DFT results

When Cl_i in hexagonal tantalum(III) nitride (TaN) (P-62m, No. 189) (a further low-energy defect structure, host N dislodged to an off-lattice position by Cl taking its site, 5 Ta and 6 N around the Cl atom, which lies 0.16 Å from the closest ideal N site) is calculated with DFT-r2SCAN, the smallest ħω of the three localized Cl modes in a rigid host lattice is 48 meV, the second-lowest of the three local vibrational mode energies of Cl (host atoms fixed) is 52 meV and the highest of the three localised-mode energies of chlorine (frozen host) is 60 meV.

We ran DFT-r2SCAN on Ga,Sc-codoped polar orthorhombic (Pca2_1) Hf0.5Zr0.5O2 with Ga on 3.12% and Sc on 3.12% of the cation sites and compensating vacancies on 1.56% of the O sites (zero stress, single Hf15Zr15GaScO63 SQS cell, homogeneous polarization switching with polar and spacer layers interchanged) (remark: not checked against measurements; another path to the same state is lower) and found that its polarization switching barrier is 75.0 meV per formula unit.

When the isolated neutral Al–Y diatomic system (ΔE = E_pair − ΣE_atom, lowest electronic state identified) is calculated with scalar-relativistic Hartree-Fock (remark: not checked against measurements), the interaction energy at a separation of 1.1 Å is 76.39 eV, the interaction energy at a separation of 1.2 Å is 52.97 eV, the interaction energy at a separation of 1.3 Å is 36.17 eV, the interaction energy at a separation of 1.4 Å is 24.94 eV, the interaction energy at a separation of 1.5 Å is 17.50 eV and the interaction energy at a separation of 1.6 Å is 12.55 eV.

When an unsupported (001) nanosheet comprising 12 cationic layers of orthorhombic Pca21-ZrO2 (polar axis along c, 1×2 supercell, 1 O²⁻ transferred from the negative to the positive surface per 53 Å²) is calculated with r²SCAN+rVV10 (remark: not checked against measurements), the mean cation–anion bond length in cation layer 7 (numbered from the positively polarized face) is 2.149 Å, the mean cation–anion bond length in cation layer 8 (numbered from the positively polarized face) is 2.149 Å, the mean cation–anion bond length in cation layer 9 (numbered from the positively polarized face) is 2.149 Å, the mean cation–anion bond length in cation layer 10 (numbered from the positively polarized face) is 2.148 Å, the mean cation–anion bond length in cation layer 11 (numbered from the positively polarized face) is 2.139 Å and the mean cation–anion bond length in cation layer 12 (numbered from the positively polarized face) is 2.080 Å.

We ran r²SCAN-D4/SMD//B3LYP-D4 with 12 explicit outer waters on the aqueous half-reaction [Mn(H2O)6]³⁺ + e⁻ ⇌ [Mn(H2O)6]²⁺ (remark: the method's mean absolute error on like measurements is 0.30 V) and found that its standard reduction potential E° versus the standard hydrogen electrode is 0.96 V.

We ran HSE06-D3(BJ)//r²SCAN+rVV10 on the reaction O-[C3H9Si]* + Hf(NMe2)4 → O-Hf(NMe2)3* + [C3H9Si]NMe2 (Hf(NMe2)4 = tetrakis(dimethylamido)hafnium) at a full inhibitor layer of (dimethylamino)trimethylsilane (bound by SiMe3(NMe2) + H* → SiC3H9* + C2H7N; 2.7 per nm²) on a-WO3 surface (4.1 OH nm⁻²) representing the native oxide of tungsten (supercell area of 1.46 nm²) (remark: not checked against measurements; a surface atom is drawn up, over an unknown barrier; one patch of a glass that a learned potential made) and found that its reaction energy from the separated reactants to the adsorbed products is 0.28 eV and its reaction energy from the separated reactants to the separated products is 0.28 eV.

We ran HSE06 on r²SCAN geometries on an O atom (bonded to 2 Ga and 1 Zn at 1.82 to 2.00 Å) in low-density a-InGaZnO4 (ρ = 4.75 g/cm³) (no defects, quench #8) (remark: such values missed their lab check; a learned potential made the glass) and found that its nuclear quadrupole coupling constant C_Q of ¹⁷O is 5.12 MHz.

We ran transition-state theory on HSE06-D3(BJ)//r²SCAN+rVV10 on the reaction O-H* + Ru(C6H6)(chd) → O-Ru(chd)(C6H6·H)* (Ru(C6H6)(chd) = (benzene)(1,3-cyclohexadiene)ruthenium) on amorphous Al2O3 with 7.2 OH per nm² (1.11 nm² cell, gas at 10 Pa) (remark: r2SCAN+rVV10 missed its lab check on sticking probabilities; a lower path may exist; includes a surface proton's move; one patch of a glass that a learned potential made; the product can fall back, so it assumes a further step that takes 1 s; the slab has a lower form; with estimated vibrations) and found that its lg(r_net / s⁻¹) per site, competing pathways excluded, T = 150 °C is -16.4, its lg(r_net / s⁻¹) per site, competing pathways excluded, T = 250 °C is -15.2, its lg(r_net / s⁻¹) per site, competing pathways excluded, T = 350 °C is -15.2 and its lg(r_net / s⁻¹) per site, competing pathways excluded, T = 450 °C is -15.2.

We ran binary-encounter-Bethe (BEB) theory on Hartree-Fock orbitals with an ωB97M-V threshold on gaseous BMe2(SiCl3) (name: dimethyl(trichlorosilyl)borane) (remark: not checked against measurements) and found that its total electron ionization cross section at 100 eV is 18.4 Å², its total electron ionization cross section at 200 eV is 14.3 Å², its total electron ionization cross section at 500 eV is 8.22 Å² and its total electron ionization cross section at 1000 eV is 4.93 Å².

When the aqueous cleavage of the Si-Si bond of Si(SiH3)2(OH)-SiH3 (a cluster model of silicon) by F⁻ (4 further explicit waters, etchant at 1 mol/L, associative path) is calculated with ωB97M-V/SMD//B3LYP-D4 (remark: this method missed its lab check), the Gibbs free energy of association of the separated reactants into the reactant complex at 25 °C is 18.4 kJ mol⁻¹, the G_rel of the 1st TS (forming Si–F bond, 25 °C, zero at separated reactants) is 46.1 kJ mol⁻¹, the G_rel of the intermediate (adduct, 25 °C, separated reactants as reference) is 21.9 kJ mol⁻¹, the TS2 free energy referenced to the infinitely separated reactants (Si–Si bond rupture and H transfer, 25 °C) is 64.5 kJ mol⁻¹ and the G_rel of the product complex (25 °C, reference: infinitely separated reactants) is -63.9 kJ mol⁻¹.

We ran DFT-HSE06 on the V_Zn–Mg_Zn pair in B4 zinc monoxide (charge -1, spin 1/2, about Cs symmetry, nucleus: Zn with 4 O at 1.96 to 1.99 Å, 4.81 Å from the atom with the most spin, mean of 2 alike) and found that its integrated spin magnetization in the atom's Voronoi volume is 0.001 electrons, its p-projected spin magnetization within the atom's PAW sphere is 0.001 electrons and its d-projected spin magnetization within the atom's PAW sphere is 0.001 electrons.

We ran RPBE//rev-vdW-DF2 on HBr adsorbed on Mo(110) precovered with 5.3 Br per nm² (1.12 nm² cell) (remark: the same calculation in rev-vdW-DF2 missed its lab check on clean surfaces) and found that its ΔE_ads (negative for stable adsorption) is 0.35 eV and its coverage-induced change in adsorption energy from the clean surface (positive if weaker) is 0.31 eV.

When 1/6[11-2](111) slip in cubic aluminium antimonide (AlSb) (F-43m, No. 216) (glide set, 3% compressive strain normal to the slip plane, including the work done against the constant normal stress) is calculated with DFT-r2SCAN (remark: not checked against measurements), the unstable stacking energy, atoms relaxed only perpendicular to the fault plane is 1232 mJ/m², the fractional slip displacement at the energy maximum, relaxed only along the plane normal is 0.5, the maximum restoring stress, relaxation along the plane normal only is 16.08 GPa and the generalised stacking fault energy at complete slip, with relaxation restricted to the normal direction is 43.4 mJ/m².

We ran DFT-r2SCAN on oxygen vacancy (V_O) close to the interface between amorphous Al2O3 and amorphous InGaZn4O7 (d = 5.0 Å from interface 1 into a-InGaZn4O7, first shell 1 Ga / 3 Zn) (remark: one site in one model; a metastable level in HSE06; the glass itself may hold the carrier; includes a wider rearrangement of the stack; the same calculation in HSE06 missed its lab check) and found that its defect level (+1/0) above E_V of a-InGaZn4O7 is 0.35 eV.

When a Si atom (bonded to 4 O at 1.62 to 1.65 Å; 4.6 Å from the defect's centre; 0.6 Å into the amorphous SiO2 from the interface) at interstitial H (charge +1; 1.5 Å into the amorphous SiO2 from the interface) in a stack of layer of (001)-oriented m-HfO2 with an amorphous SiO2 underlayer is calculated with DFT-HSE06 (remark: one small model of the interface), the Si IAO charge (ground state) is 1.75 e.

We ran HSE06 on r²SCAN+rVV10 geometries on polar orthorhombic Hf0.5Zr0.5O2 (space group 29) with a cation-site Ti fraction of 6.25% ((111) layer under equibiaxial strain of -2%, one Hf15Zr15Ti2O64 special quasi-random cell, domain-wall-free switching with interchange of spacer and polar sublayers) (remark: not checked against measurements) and found that its polarization switching barrier is 36.1 meV per formula unit.

We ran ωB97M-V/SMD//B3LYP-D4 on the fourth transition state in the aqueous cleavage of the Si-O bond of SiF3-OH by OH⁻ (3 further explicit waters, etchant at 1 mol/L, associative path; at this point: Si-O breaks) and found that its WBI(Si–O_leaving) is 0.15, its IAO charge on the central Si atom is 1.97 e and its IAO partial charge of the leaving oxygen atom is -0.77 e.

When a surface Si atom (bonded to 3 Si, and to C of the adsorbate; 0.2 Å below the adsorbate-free surface's top heavy atom) beside reacted SiMe3(OMe) (split into C3H9OSi (on Si) and CH3 (on Si)) on bare (100)-oriented silicon surface with asymmetric dimers in a primitive (2×2) pattern (θ = 0.85 nm⁻²) is calculated with r²SCAN on r²SCAN+rVV10 geometries (remark: other products may be lower), the net Bader charge of the silicon atom in the ground state is 0.86 e and the Bader charge on Si in the core-hole state, including the charge of the hole is -0.67 e.

When hydroxylated α-cristobalite SiO2(101) with 4.9 single silanols per nm² (cell area 1.63 nm²) is calculated with HSE06//r²SCAN+rVV10, the energy of the slab's highest occupied electronic state, with the vacuum level at zero is -9.16 eV and the conduction band minimum of the slab relative to vacuum is -1.40 eV.

We ran rev-vdW-DF2 on adsorbed CCHCHCCC on Ru(10-11) and found that its Bader charge on the adsorbate (net) is -1.45 e, its ΔWF on adsorption, 0.93 nm² per adsorbate is -0.50 eV and its harmonic ν_max of the adsorbate is 3078 1/cm.

We ran HSE06 on r²SCAN+rVV10 geometries on an unsupported (-101) nanosheet comprising 4 cationic layers of m-HfO2 (P21/c) (clean surface) (remark: not checked against measurements; the film left that phase as it relaxed, and what it became depends on the search; the k-mesh can miss a band edge) and found that its E_vac − E_VBM averaged over both surfaces is 7.42 eV, its electron affinity averaged over both surfaces is 1.69 eV and its calculated bandgap (counting any surface states) is 5.74 eV.

We ran transition-state theory on optB88-vdW//r²SCAN+rVV10 on the reaction N-H* + Ru(EtCp)2 → N-Ru(EtCp)* + EtCpH (Ru(EtCp)2 = bis(ethylcyclopentadienyl)ruthenium) at a full inhibitor layer of 2,2,6,6-tetramethyl-3,5-heptanedione (enol) (bound by Hthd + NH2* → C11H19O2* + NH3; 1.7 per nm²), less one molecule per cell, on amorphous Si3N4 film surface with NH2 and NH site densities of 4.3 and 4.3 nm⁻², respectively (1.16 nm² periodic slab, gas held at 10 Pa) (remark: not checked against measurements; crowded by its periodic images; its edge-sharing tetrahedra may be unusually reactive; one patch of a glass that a learned potential made; the reference layer relaxed to a lower form; the slab has a lower form; with estimated vibrations) and found that its Arrhenius activation energy at 250 °C, relative to the adsorbed state is 2.30 eV, its decadic logarithm of the rate coefficient in s⁻¹ for reaction out of the adsorbed state at 250 °C is -9.3 and its log10 of the site-normalised forward rate (s⁻¹) at 250 °C, reverse step neglected is -11.5.

We ran DFT-r2SCAN on cleavage fracture on (100) planes in cubic gold (Au) (Fm-3m, No. 225) (split where the atomic layer spacing is 2.06 Å) and found that its energy per unit area to pull the two half-crystals rigidly apart by 0.15 Å is 0.070 J m-2, its energy per unit area to pull the two half-crystals rigidly apart by 0.3 Å is 0.234 J m-2, its energy per unit area to pull the two half-crystals rigidly apart by 0.45 Å is 0.441 J m-2, its energy per unit area to pull the two half-crystals rigidly apart by 0.53 Å is 0.558 J m-2, its energy per unit area to pull the two half-crystals rigidly apart by 0.6 Å is 0.660 J m-2 and its energy per unit area to pull the two half-crystals rigidly apart by 0.8 Å is 0.938 J m-2.

We ran r²SCAN+rVV10 on a free-standing (101) film of 6 cation layers cut from polar orthorhombic (Pca21) Hf0.5Zr0.5O2 (polar axis c, Hf and Zr in alternate planes, with 3 H2O taken up on each face and 1 × (H⁺ taken off on the positive face and H⁺ added on the negative face) per 37 Å² cell) (remark: not checked against measurements) and found that its out-of-plane distance between metal-ion layers 1 and 2, numbered from the positively poled face is 1.695 Å, its out-of-plane distance between metal-ion layers 2 and 3, numbered from the positively poled face is 1.870 Å, its out-of-plane distance between metal-ion layers 3 and 4, numbered from the positively poled face is 1.812 Å, its out-of-plane distance between metal-ion layers 4 and 5, numbered from the positively poled face is 1.816 Å and its out-of-plane distance between metal-ion layers 5 and 6, numbered from the positively poled face is 1.790 Å.